At the r²SCAN level, lead on the germanium site at the undissociated screw dislocation in germanium (#227) (Burgers vector 1/2⟨110⟩, line along ⟨110⟩, core structure: glide set, reconstructed with a double period, one defect per 16.1 Å of line) shows a shortest interatomic distance from Pb in the bulk crystal (charge state 0) of 2.64 Å, a net charge on the lead atom from Löwdin population analysis, for the bulk defect with total charge 0 of 0.17 e and a relaxation volume in the bulk, charge state 0 of 15.2 Å³.